Task: estimate the r2SCAN+rVV10 result for Ti(10-11)/ML PtSe2 (remark: the sheet didn't stay whole).
Answer: ideal work of separation (unrelaxed) 5.70 J/m2, vertical separation dz at the interface 1.47 Å, contact work function 4.24 eV and change in vacuum level upon adsorption of the 2D material 0.904 eV